Crystal & Symmetry & Functional & Magnetic moment per atom [Bohr magnetons per atom] \\
\hline
CaZrCo$_{4}$P$_{4}$ & No. 123 & r2SCAN & 0.30 \\